Calculations on MgZnTe₂ (#160) with PBE0 yield a calculated band gap of 3.11 eV.
Calculations on Co₃NiSi₄ (#146) (under biaxial strain of +1.5% in the (0001) plane, other dimensions fixed) with PBEsol yield a calculated band gap of 0.00 eV.
Calculations on BaSrNb₂O₆ (#225) with SevenNet-0 (machine-learned potential) yield a formation energy of -2.80 eV per atom.
Calculations on Zn2SeTe (Pm) (-1.5% biaxial strain in the (001) plane) with PBE yield a hole mass (harmonic mean over directions) of 0.229 m_e.